At the r2SCAN+rVV10 level, the (121) surface of MgCd4S5 [I-4] (remark: may be polar) shows a specific surface energy of 0.82 J/m2.
According to r²SCAN, K2ZnTe2 [#72] has a high-frequency dielectric constant ε∞ (r2SCAN) of 4.54.
According to r²SCAN, Cu2MgSiSe4 [#31] has a phononic thermal conductivity κph parallel to the crystallographic a axis at 300 K from the BTE at the r2SCAN level of 3.70 W/mK, a component of the lattice thermal conductivity tensor along b at 300 K (DFT-r2SCAN, BTE) of 3.07 W/mK, a κL along c at 300 K (r2SCAN-BTE) of 3.71 W/mK, a cutoff MFP giving half of the total lattice thermal conductivity at 300 K by the BTE with the r2SCAN meta-GGA of 129.4 nm, a r2SCAN-BTE orientationally averaged lattice thermal conductivity at 300 K in the isotopically pure limit of 3.54 W/mK and a r2SCAN BTE 4ph share of heat-carrying phonon scattering at T = 300 K of 13.7 %.
According to an optimally tuned hybrid with spin-orbit coupling, chalcopyrite CuBSe2 [I-42d] has a theoretical band gap of 2.51 eV.
According to r²SCAN, the (010) surface of Cu2CdSiSe4 [Pmn21] has a specific surface energy of 0.19 J/m2.
At the Boltzmann equation in the hybrid HSE06 level, TlCuZrS3 [#63] shows a fractional contribution of the wave-like channel to κph at T = 300 K (BTE, HSE06 force constants) of 16.16 %, a κL anisotropy (max/min) at 300 K from the HSE06 phonon BTE of 7.85, a phonon thermal conductivity κph in the direction where it is lowest, from the Boltzmann equation with HSE06 at 300 K of 0.26 W/mK, an average phonon linewidth-to-frequency ratio at 300 K from the Boltzmann transport equation with HSE06 of 7.93 % and a directionally averaged HSE06 κL at 300 K of 1.28 W/mK.
At the r2SCAN+rVV10 level, Pb2EuI6 [#162] (remark: the magnetic order is undecided) shows a highest magnetic moment on any atom of 6.92 μB, a saturation magnetic polarisation Js of 0.21 T and an energy by which FM order is favored over the best competing order of 0.0 meV per magnetic atom.
At the DD-RSH-CAM with spin-orbit coupling level, K2PaF7 [#15] shows a theoretical band gap of 10.26 eV.